First-principles data

Compound	Space group	Functional	KCl–KBr mixing energy (Fm-3m endmembers as reference) [meV atom⁻¹]
K2BrCl	P4/mmm	PET-MAD-S 1.6 (machine-learned potential)	11.59